compound; symmetry; system; method; remark; result
clean NiSi(010) (Pnma setting, b the shortest axis); -; "surface Ni atom (bonded to H and 4 Si, and to Si of the adsorbate; 0.2 Å above the adsorbate-free surface's top heavy atom) beside intact adsorbed SiH2(NMe2)2, adsorbate coverage of 0.89 per nm²"; PBEsol ΔSCF on r2SCAN+rVV10 geometries; "its lab check passed, but had no case like this; the thin slab distorts; the surface is metastable, as it has a lower form"; core-level Ni 2p3/2 binding-energy shift (relative to the substrate's own line) -0.04 eV
NH3* + Br* → NH2* + HBr* on Si-terminated C54-TiSi2(111); -; -; harmonic transition-state theory on rev-vdW-DF2; this method missed its lab check on barriers; "log10 of the forward rate constant in s⁻¹ (200 °C, per site at unit coverages) 2.2; log10 of the forward rate constant in s⁻¹ (300 °C, per site at unit coverages) 4.0; log10 of the forward rate constant in s⁻¹ (400 °C, per site at unit coverages) 5.3; log10 of the backward rate constant in s⁻¹ (300 °C, per site at unit coverages) 9.7"
gaseous ReO2Me; -; name: methyldioxorhenium; ωB97M-V//ωB97X-D3(BJ); -; ground-state spin multiplicity 1
Σ3 asymmetric tilt GB in fcc Rh, (331) plane of one grain facing (5 5 11) of the other, tilt axis [1-10]; -; -; r2SCAN; this method missed its lab check; "grain boundary energy 0.674 J/m²; excess volume per area 0.16 Å"
Br-covered Si(001)-2×1; -; "reaction H2(g) + Br* → H* + HBr(g) (exchange with a surface group; the two bonds swap partners) at a surface Si atom, in-plane supercell area 2.36 nm²"; rev-vdW-DF2//r2SCAN+rVV10; not checked against measurements; "adsorption energy before reaction (negative if bound) -0.04 eV; reaction energy (from the separated reactants to the separated products) 0.76 eV; reaction energy (from the separated reactants to the adsorbed products, before desorption) 0.60 eV; desorption energy of the gaseous product 0.16 eV"
the gas-phase dissociative ionization e⁻ + CF3CH2OCF2CHF2 → CF3CH2OCF2 + CHF2⁺ + 2 e⁻; -; parent molecule: 1,1,2,2-tetrafluoroethyl 2,2,2-trifluoroethyl ether; PBE0-D3(BJ)//ωB97X-D3(BJ); -; thermochemical threshold energy at 0 K 12.57 eV
W(110) (clean surface); -; "Cl atom (in Cl2HSi; bonded to Si) of reacted SiHCl3 (split into Cl2HSi (on W) and Cl (on W)), adsorbate coverage of 0.88 per nm²"; PBEsol ΔSCF on r2SCAN+rVV10 geometries; "not checked against measurements; other products may be lower"; core-level Cl 2p3/2 binding-energy shift (relative to Cl bonded to Si in gaseous SiHCl3, after adding the adsorbate-free surface's work function) -2.66 eV
wurtzite GaN; -; sodium substituting for gallium, best-case growth conditions for incorporation, μ_Na = -0.15 eV and μ_Ga = -0.27 eV with the elemental standard states as zero; r2SCAN with HSE06 band edges; not checked against measurements; "formation energy with Fermi level at valence band top (charge -2) 7.49 eV; formation energy with Fermi level in mid gap 4.28 eV"
wz-ZnO with a cation-site Ca concentration of 25%; -; (0001)-oriented film at -1% biaxial strain, single Zn36Ca12O48 special quasirandom structure; PBEsol; not checked against measurements; "lattice constant a 3.331 Å; lattice constant c 5.313 Å"
isolated neutral Ti–Nb atom pair; -; lowest state found, positive when the dipole vector (− to +) points toward Nb; scalar-relativistic r2SCAN; -; "dipole moment (0.25 Å apart) 2.28 D; dipole moment (0.3 Å apart) 2.01 D; dipole moment (0.35 Å apart) 0.59 D; dipole moment (0.4 Å apart) -0.57 D; dipole moment (0.45 Å apart) -1.21 D; dipole moment (0.5 Å apart) -2.30 D"
2L α-In2Se3 (AcBbA/BcCaB, tetrahedral sides inward); -; notation starts at the bottom, capitals mark anions, charge added by symmetric dual gating, carriers thermalized at 300 K, structure kept fixed; r2SCAN+rVV10; "not checked against measurements; rough if the carriers fill a light pocket"; "Fermi level minus the valence band maximum with 3×10¹³ holes per cm² 31 meV; Fermi level minus the valence band maximum with 1×10¹³ holes per cm² 62 meV; Fermi level minus the valence band maximum with 0.3×10¹³ holes per cm² 94 meV; Fermi level minus the conduction band minimum with 0.3×10¹³ electrons per cm² 48 meV; Fermi level minus the conduction band minimum with 1×10¹³ electrons per cm² 121 meV; Fermi level minus the conduction band minimum with 3×10¹³ electrons per cm² 353 meV"
gaseous Ge(NMe2); -; name: (dimethylamido)germanium; B2GP-PLYP-D3(BJ)//ωB97X-D3(BJ); not checked against measurements; "vertical ionization energy 6.45 eV; adiabatic ionization energy 6.39 eV; vertical electron affinity 0.04 eV"
α-quartz SiO2; P3221; antimony substituting for silicon, charge 0, spin 1/2, about C1 symmetry, nucleus: Si with 4 O at 1.60 to 1.63 Å, 3.08 Å from the atom with the most spin; DD-PBE0 on HSE06 geometries; the isotropic part lacks core polarization; "isotropic ²⁹Si hyperfine coupling a 12.1 MHz; axial ²⁹Si hyperfine coupling b (A∥ = a + 2b) -0.59 MHz"
an O vacancy near the interface of amorphous SiO2 on amorphous InGaZnO4; -; 5.9 Å into the amorphous SiO2 from interface 2, total charge 0, reaction: Si-Si + HF → Si-F + H-Si; r2SCAN+rVV10; "one path at one site in one model; may include a change elsewhere in the stack; not checked against measurements"; "energy of the transition state relative to the neutral site alone and HF in the gas 1.12 eV; energy of the final state relative to the neutral site alone and HF in the gas -0.96 eV"
Ni2Si; Pnma; exchange of a host Ni atom with a neighboring Ni vacancy, jump distance 2.54 Å, (Δx, Δy, Δz) = (-0.29, -0.5, 0.15) fractional, start: Ni on 4c, dNN(Ni-Si) = 2.32 Å, end: Ni on 4c, dNN(Ni-Si) = 2.29 Å; LAK + a wind-force scattering model; "the same calculation in r2SCAN missed its lab check; its sign is often wrong in transition metals"; electron-wind coefficient K, the wind's effective charge times the resistivity (negative if pushed along the electron flow) (current along the jump) -140 μΩ cm
Ga2O3 in the amorphous phase; -; "O atom (bonded to 4 Ga; 3.42 Å from the defect) at interstitial H (charge -1; as a hydroxyl; nearest metals Ga at 2.4 Å, Ga at 2.7 Å, Ga at 2.8 Å, Ga at 2.9 Å and Ga at 3.1 Å)"; r2SCAN; "such values missed their lab check; a learned potential made the glass; metals trap two of the electrons, and in HSE06 such forms are almost never as stable as charge +1"; "quadrupole coupling C_Q of ¹⁷O -4.37 MHz; field-gradient asymmetry η 0.32"
wz-GaN with a cation-site Gd concentration of 8.33%; -; (0001) epitaxial film, biaxial strain of +2%, alloy modelled by one Ga44Gd4N48 SQS, spatially uniform P reversal passing through hexagonal BN-like layers; r2SCAN+rVV10; "this method missed its lab check; real films switch at far lower fields"; "intrinsic coercive field from the path's steepest slope (forward) 34.9 MV/cm; intrinsic coercive field from the path's steepest slope (backward) 34.9 MV/cm"
conversion of Si(CH3)(NH2)2(NHSiH3) and HF to SiF(CH3)(NH2)2 and SiH3(NH2) in an aqueous medium; -; 1 mol dm⁻³ in pure water, undissociated forms, no explicit solvent; PBE0-D3(BJ)/SMD//B3LYP-D4; "checked against only a few measurements; the continuum hydrates HF too weakly"; Gibbs energy of reaction at 25 °C -81.7 kJ/mol
MeCHO adsorbed on Co(0001), with a full layer of H in fcc hollows; -; adsorbed without dissociation, 1.19/nm²; r2SCAN+rVV10; at best metastable, as a reacted form is lower in r2SCAN+rVV10; "shortest nonbonded distance from adsorbate O to surface Co 3.45 Å; largest change in C-O bond length on adsorption 0.004 Å; largest change in C-C bond length on adsorption -0.002 Å; largest change in C-H bond length on adsorption 0.002 Å"
loss of H⁺ and H2O from [Cu(C3H4N2)(H2O)2]⁺ to give [Cu(C3H4N2)(OH)] in water; -; ligand, in any protonation state: imidazole; LC-ωPBE-D3(BJ)/SMD//B3LYP-D4 with no outer waters and a literature proton hydration energy; "the same calculation in ωB97M-V/SMD missed its lab check; the method's mean absolute error on like measurements is 4.1 log units"; pKa at 25 °C 7.6
Al3Ta(110) slab with one Pt atom substituted at the Ta site 1.3 Å below its Al-terminated surface; -; -; r2SCAN+rVV10 on rescaled rev-vdW-DF2 geometries; the same calculation in rev-vdW-DF2 missed its lab check on pure metals; "substitution energy (Pt taken from solid Pt, Ta returned to solid Ta) -0.01 eV; segregation energy (from the like site 4.0 Å deep, negative if this site is favored) 0.04 eV"
gas-phase reaction AlF2Cl → AlFCl + F; -; -; a collision-limit estimate on ωB97M(2)//PBE0-D3(BJ); not checked against measurements; "log10 of an upper bound on the high-pressure rate constant in s⁻¹ (200 °C) -52.5; log10 of an upper bound on the high-pressure rate constant in s⁻¹ (300 °C) -40.3; log10 of an upper bound on the high-pressure rate constant in s⁻¹ (400 °C) -31.8"
RuAl; Pm-3m; aluminum vacancy diffusion, native-atom diffusion, not impurity diffusion; r2SCAN; a structure wasn't relaxed in its final electronic state; "relaxation volume (in the lowest state) -0.7 Å³; relaxation volume (at the transition state) 1.4 Å³"
aluminum- and gallium-doped Pca2_1 Hf0.5Zr0.5O2 with the two dopants on 3.12% and 3.12% of the cation sites respectively and 1.56% of the O sites vacant for charge compensation; -; stress-free, Hf15Zr15AlGaO63 SQS supercell, one configuration; HSE06; not checked against measurements; mean optical permittivity 4.47